{"formula": "Al2B2Nb3W", "sg": "P3m1", "xc": "DFT-PBEsol", "K0 [GPa]": 173}
{"formula": "Cd6Mg2Se5Te3", "sg": "P3m1", "xc": "PET-OMAD-S (machine-learned potential)", "arithmetic mean of the Voigt and Reuss shear moduli [GPa]": 13.38, "Young's modulus (Voigt–Reuss–Hill average) [GPa]": 36.45, "C11 [GPa]": 62.18, "C12 [GPa]": 37.13, "C13 [GPa]": 31.71, "C33 [GPa]": 72.25}
{"formula": "Ga2O6ScY", "sg": "P-3", "xc": "DFT (r2SCAN)", "formation energy [eV/atom]": -3.0}
{"formula": "BiF7Pb", "sg": "P-1", "xc": "DFT (LDA)", "electron band mass [mₑ]": 0.93}
{"formula": "GeNi4Si3", "sg": "P4mm", "xc": "DFT-PBEsol", "lattice parameter along the a axis [Å]": 4.460, "cell length c [Å]": 4.705, "density [g/cm3]": 6.949, "average nearest-neighbor distance [Å]": 2.335}
{"formula": "Cd2Hg2S2SeTe", "sg": "Amm2", "xc": "DFT (r2SCAN)", "lattice parameter along the a axis [Å]": 4.350, "lattice parameter b [Å]": 8.708, "cell length c [Å]": 12.23, "density [g/cm3]": 6.431, "average nearest-neighbor distance [Å]": 2.619}
{"formula": "MoSi2Ti5", "sg": "P-4m2", "xc": "DFT (r2SCAN)", "reflectance (589 nm) [%]": 58.07, "n(589 nm)": 3.057, "k at 589 nm": 3.564, "n(193 nm)": 1.733, "k at 193 nm": 2.097}
{"formula": "C30H18", "sg": "P21/c", "xc": "rVV10", "theoretical direct band gap [eV]": 2.367}
{"formula": "C8H10N2O6", "sg": "P1", "xc": "HSE06+D3(BJ)", "electron band mass [mₑ]": 4.33}
{"formula": "MoPt2", "sg": "Immm", "case": "-2% biaxial strain in the (010) plane", "xc": "DFT (r2SCAN)", "distance from Mo to its farthest first-shell neighbor [Å]": 2.773, "perpendicular strain ε⊥ along the (010) normal [%]": 2.000}
{"formula": "Ge4Nb4TaTi", "sg": "P4/m", "case": "+1.5% biaxial strain in the (110) plane", "xc": "DFT (r2SCAN)", "cell length c [Å]": 3.617, "density [g/cm3]": 8.793, "average nearest-neighbor distance [Å]": 2.606, "shortest Ti nearest-neighbour distance [Å]": 2.605, "distance from Ti to its farthest first-shell neighbor [Å]": 2.650, "perpendicular strain ε⊥ along the (110) normal [%]": -1.058}
{"formula": "CuMoO4", "sg": "P2/c", "xc": "DFT (r2SCAN)", "net magnetization [Bohr magnetons per atom]": 0.2}
{"formula": "Br3NbRb", "sg": "P63/mmc", "xc": "DFT (r2SCAN)", "density [g/cm3]": 4.601, "average nearest-neighbor distance [Å]": 2.876, "lattice parameter along the a axis [Å]": 8.090, "cell length c [Å]": 5.324, "mean distance between the niobium site and the 6 closest atoms [Å]": 2.713}
{"formula": "F6GeLi2", "sg": "P321", "xc": "DFT (r2SCAN)", "electron band mass [mₑ]": 0.81}
{"formula": "AuBa2Ir", "sg": "R3m", "xc": "DFT (r2SCAN)", "remark": "doubtful: the average over energy may be far from the value at the Fermi level itself, and can even change the other way", "density of states within about 0.2 eV of the Fermi energy [states/eV per atom]": 0.664}
{"formula": "PbSe5Zn4", "sg": "I4/mmm", "xc": "MACE-MPA-0 (machine-learned potential)", "remark": "without LO-TO splitting", "highest optical phonon frequency at Γ [cm^-1]": 193}